## gaseous MoOCl⁻, triplet, anion of: chlorooxomolybdenum
ωB97M-V//ωB97X-D3(BJ) results
remark: a ground state's spin is unsure
electronic energy of the quintet relative to the triplet: 0.14 eV

## Zr-doped o-HfO₂ (Pca2₁) at 75% of the cation sites, with the dopants layered in successive adjacent cation planes perpendicular to a, unstrained Zr₂₄Hf₈O₆₄ supercell
DFT-PBEsol results
mean static permittivity (at fixed strain): 25.3
static permittivity along the long axis a (at fixed strain): 21.9
static permittivity along b (at fixed strain): 27.9
static permittivity along the polar axis c (at fixed strain): 26.0

## amorphous Al₂O₃ surface bearing 7.2 OH groups per nm², reaction O-H* + Ru(tmm)(CO)3 → O-Ru(CO)3(tmm·H)* (Ru(tmm)(CO)3 = tricarbonyl(trimethylenemethane)ruthenium), 1.11 nm² periodic slab model
optB88-vdW//r2SCAN+rVV10 results
remark: not checked against measurements; one patch of a glass that a learned potential made; the slab has a lower form
reaction energy (from the separated reactants to the adsorbed products): -0.61 eV

## gas-phase reaction Li(iPr-amd) + H2O → Li(OH) + HiPr-amd, iPr-amd: N,N'-diisopropylacetamidinato
PBE0-D3(BJ) results
magnitude of the transition state's imaginary frequency: 137 cm-1
O-H distance in the transition state (breaking bond): 1.051 Å
Li-N distance in the transition state (breaking bond): 2.349 Å
N-H distance in the transition state (forming bond): 1.556 Å
Li-O distance in the transition state (forming bond): 1.851 Å

## Si (Fd-3m) with Bi on 1.85% of the Si sites (9.2×10²⁰ cm⁻³), periodic array of neutral dopants, at the undoped r2SCAN lattice, no spin-orbit coupling
LAK on r2SCAN geometries results
remark: the same calculation in HSE06 missed its lab check
optical effective mass (undoped host with as many electrons in rigid bands): 0.380 m_e
unscreened plasma energy (undoped host with as many electrons in rigid bands): 1.83 eV

## amorphous In-Ga-Zn oxide (In:Ga:Zn = 2:1:2), O atom (bonded to 4 In and 1 Zn; 3.89 Å from the defect) at interstitial H (charge -1; as H on metal; nearest metals Zn at 1.6 Å, In at 2.0 Å, Zn at 2.8 Å, Zn at 3.5 Å and Zn at 3.6 Å)
HSE06 on r2SCAN geometries results
remark: such values missed their lab check; a learned potential made the glass; usually not the lowest form at this charge; the sign means little, as η is near 1
quadrupole coupling C_Q of ¹⁷O: -1.33 MHz

## amorphous InGaZnO₄ bearing 6.9 OH groups per square nanometer, surface Zn atom (bonded to 4 O; 2.5 Å below the adsorbate-free surface's top heavy atom) beside intact adsorbed InCl3, surface coverage 0.86 nm⁻²
HSE06 ΔSCF on r2SCAN+rVV10 geometries results
remark: its lab check passed, but had no case like this; one small patch, and a learned potential made the glass; the surface is metastable, as it has a lower form; partly dissociated, with a bond stretched by over 18%; its calibration, in a metal, may not carry over; a bond of the surface opens
core-level Zn 2p3/2 binding energy (from the vacuum level of the adsorbate-free surface, calibrated to one measured line): 1026.15 eV

## gas-phase reaction Sn(CH2tBu)Cl3 → SnCl3 + CH2tBu
PBE0-D3(BJ) results
bond dissociation enthalpy at 298 K: 270.0 kJ/mol
reaction entropy at 298 K and 1 bar: 195 J/(mol K)

## CoCp(CO)2 adsorbed on α-quartz SiO2(0001) with 9.7 geminal silanols per nm², undissociated, 0.70 molecules/nm²
ωB97M-V//r2SCAN+rVV10 results
remark: the same calculation in r2SCAN+rVV10 missed its lab check
adsorption energy (negative if bound): -0.54 eV

## dissociative attachment process e + TeO(OH) → O⁻ + Te(OH) in the gas phase
PBE0-D3(BJ)//ωB97X-D3(BJ) results
remark: not checked against measurements
thermochemical threshold energy at 0 K: 2.40 eV

## H-free a-SiO_xC_y with 9 at.% C (cell composition Si₄₂C₁₀O₆₄), one CH4 molecule, lowest-energy solute site in one amorphous cell, centred 3.49 Å from the nearest atom of the solute-free host, minimum solute–host separation r(H–O) = 2.76 Å
rev-vdW-DF2 on r2SCAN+rVV10 geometries results
remark: not checked against measurements; the glass is a bond-switching model
solution energy (from the free gas, negative if bound): -0.37 eV

## gaseous IrCp(cod), name: (1,5-cyclooctadiene)(cyclopentadienyl)iridium
PBE0-D3(BJ)//ωB97X-D3(BJ) results
remark: not checked against measurements
vertical ionization energy: 7.07 eV
adiabatic ionization energy: 6.65 eV

## ferroelectric orthorhombic HfO₂, chromium dopant on a hafnium site
DFT-HSE06 results
remark: less sure for a partly filled d or f shell; the host's gap may be too narrow; this method missed its lab check
transition level above valence band (+1/0): 0.99 eV
transition level below conduction band (+1/0): 5.09 eV
transition level above valence band (0/-1): 1.64 eV
transition level below conduction band (0/-1): 4.44 eV
transition level above valence band (-1/-2): 4.31 eV
transition level below conduction band (-1/-2): 1.76 eV

## amorphous InZnO_x (In/Zn = 1/5), O atom (bonded to 1 In and 2 Zn; 3.60 Å from the defect) at interstitial H (charge -1; as H on metal; nearest metals Zn at 1.6 Å, In at 2.1 Å, Zn at 2.6 Å, Zn at 3.2 Å and Zn at 3.2 Å)
LAK on r2SCAN geometries results
remark: such values missed their lab check; a learned potential made the glass; usually not the lowest form at this charge; the sign means little, as η is near 1
quadrupole coupling C_Q of ¹⁷O: 3.39 MHz

## amorphous 5:1:6 indium-gallium-zinc oxide, O atom (bonded to 1 In and 3 Zn; 3.01 Å from the defect) at interstitial H (charge -1; as a hydroxyl; nearest metals Zn at 2.3 Å, Zn at 2.4 Å, Zn at 2.8 Å, Zn at 2.8 Å and In at 2.8 Å)
DFT-r2SCAN results
remark: such values missed their lab check; a learned potential made the glass; it may ionize in a larger cell; metals trap two of the electrons, and in HSE06 such forms are almost never as stable as charge +1; includes a lasting rearrangement of the glass; the sign means little, as η is near 1
quadrupole coupling C_Q of ¹⁷O: -2.66 MHz
field-gradient asymmetry η: 0.94

## an isolated pair of neutral Ge and Kr atoms, lowest electronic state found, head-on collision, by centre-of-mass energy
scalar-relativistic MP2 results
remark: not checked against measurements
distance of closest approach (at 1 eV): 2.275 Å
distance of closest approach (at 3 eV): 2.001 Å
distance of closest approach (at 10 eV): 1.682 Å
distance of closest approach (at 30 eV): 1.393 Å
distance of closest approach (at 100 eV): 1.081 Å
distance of closest approach (at 300 eV): 0.827 Å

## gas-phase ion-pair formation e⁻ + HfCl3(NHtBu) → HfCl2(NHtBu)⁺ (rearranged) + Cl⁻ + e⁻
r2SCAN-D4//ωB97X-D3(BJ) results
remark: not checked against measurements
thermochemical threshold energy at 0 K: 8.13 eV

## [Ru(cyclo-CH₂CHCHCHCHCH)(CO)₃] adsorbed on the (101̄1) surface of ruthenium
r2SCAN+rVV10//rev-vdW-DF2 results
remark: the same calculation in rev-vdW-DF2 missed its lab check; some starts fell apart, so it may be short-lived
formation energy (against Ru(s), CH4(g), H2O(g) and H2(g)): 8.61 eV

## SiH₃Br(ads) on TaSi₂(101̄2) with Si termination
optB88-vdW//rev-vdW-DF2 results
remark: the same calculation in rev-vdW-DF2 missed its lab check on binding energies
harmonic free energy of adsorption at 10 Pa (200 °C): 0.70 eV
harmonic free energy of adsorption at 10 Pa (300 °C): 0.92 eV
harmonic free energy of adsorption at 10 Pa (400 °C): 1.13 eV

## I⁻ + InClI⁺ ion-pair channel of gas-phase InClI₂ under electron impact
ωB97M-V//ωB97X-D3(BJ) results
remark: not checked against measurements
thermochemical threshold energy at 0 K: 7.31 eV

## oxygen vacancy (V_O) in amorphous indium gallium oxide with In:Ga = 2:1, model 1 (180 atoms/cell)
HISS + transition-state theory with r2SCAN prefactors results
remark: a learned potential made the glass; not checked against measurements
activation energy of the defect's diffusivity (charge +2, 100 to 400 °C): 1.39 eV
log10 of the diffusivity's Arrhenius prefactor in cm²/s (charge +2, 100 to 400 °C): -0.8

## ZnO (P63mc) with F on 2.78% of the O sites (1.2×10²¹ cm⁻³), periodic array of neutral dopants, at the undoped r2SCAN lattice, no spin-orbit coupling
HSE06 on r2SCAN geometries results
remark: this method missed its lab check
calculated change in the band gap (undoped host with as many electrons in jellium): -0.136 eV
rise of the absorption edge (undoped host with as many electrons in jellium): 1.223 eV
optical effective mass (undoped host with as many electrons in jellium): 0.437 m_e
unscreened plasma energy (undoped host with as many electrons in jellium): 1.93 eV

## β-Ga₂O₃, carbon in an interstitial position, charge +3, spin 1/2, about Cs symmetry, nucleus: Ga with 6 O at 1.87 to 2.16 Å, 2.56 Å from the atom with the most spin
DD-PBE0 on HSE06 geometries results
remark: this charge is never the stable one
net spin on the atom (in its Voronoi cell): 0.011 electrons

## Ga-P hydrolysis step in acidic wet etching of GaP (modeled by the Ga(OH)₂(H₂O)-PH₂ cluster) with aqueous H₃O⁺, 6 extra explicit H2O, [etchant] = 1 M, hydrolysis pathway
PBE0-D3(BJ)/SMD//B3LYP-D4 results
remark: this method missed its lab check; in ωB97M-V/SMD it lies below a neighboring minimum, so is no barrier from that side; includes the metal's uptake of water; the metal may hold too few waters
Gibbs energy of the second transition state relative to the separated reactants (Ga-P breaks, 25 °C): -11.1 kJ/mol